Computed values

NiCo2FeB2 in Cm was studied in PBEsol, where its Fe-site bond length averaged over the 15 nearest neighbours equals 2.443 Å.